Within DD-PBE0 on HSE06 geometries, Hg on the Si site (Hg$_{Si}$) in β-silicon nitride (net charge -3, electron spin 1/2, roughly Cs local symmetry) (remark: this charge is never the stable one) is found to have a total spin population on the Hg atoms of 0.46 electrons, a total spin population on the N atoms of 0.50 electrons and a total spin population on the Si atoms of 0.05 electrons.
Within PBE0-D3(BJ) on r2SCAN+rVV10 geometries, the reaction W-O + H2S → W-SH + H-O of one molecule with one W-O bond in amorphous WO3 (at one 1.93 Å bond picked as typical, with the attacked W bonded to 6 O, and the leaving O to 2 W at an angle of 109° to the bond) (remark: the same calculation in r2SCAN+rVV10 missed its lab check on reaction energies; a learned potential made the glass; its cells are open ones, with large voids; the search is unsure in glasses with a metal; the attacked bond doesn't fully break) is found to have a ΔE$_{rxn}$ (vs. free molecule + empty glass, negative = favourable) of 0.10 eV.